{"formula": "BaMn3FeF11", "sg": "P63, hexagonal", "xc": "PBE0", "magnetization M [Bohr magnetons per atom]": 0.62}
{"formula": "Ca2VO4", "sg": "Cmce", "xc": "r2SCAN+U", "bulk modulus K [GPa]": 156}
{"formula": "In3NbS6", "sg": "Imm2, orthorhombic", "xc": "r2SCAN+rVV10", "formation energy from the elements [eV per atom]": -0.90}
{"formula": "MnRu2Se5", "sg": "Cmc21, orthorhombic", "xc": "r2SCAN+rVV10", "density [g/cc]": 7.33, "energy above the convex hull of competing phases [meV atom⁻¹]": 202, "cohesion energy [eV per atom]": 4.24}
{"formula": "Al3Si4Sb3", "sg": "R-3m", "xc": "r2SCAN+rVV10", "density [g/cc]": 3.86, "energy above the convex hull of competing phases [meV atom⁻¹]": 358, "cohesion energy [eV per atom]": 3.67, "DOS(EF) [per eV per atom]": 0.36}
{"formula": "Rb4Fe3GaO8", "sg": "Cc, monoclinic", "xc": "r2SCAN+U", "formation energy from the elements [eV per atom]": -1.82}
{"formula": "B2 MgAu", "sg": "Pm-3m, cubic", "xc": "DFT (r2SCAN)", "density [g/cc]": 10.50, "energy above the convex hull of competing phases [meV atom⁻¹]": -52, "cohesion energy [eV per atom]": 3.18, "DOS(EF) [per eV per atom]": 0.27}
{"formula": "Nb3Mn3Si2B", "sg": "P-62m, hexagonal", "xc": "DFT (r2SCAN)", "formation energy from the elements [eV per atom]": -0.55}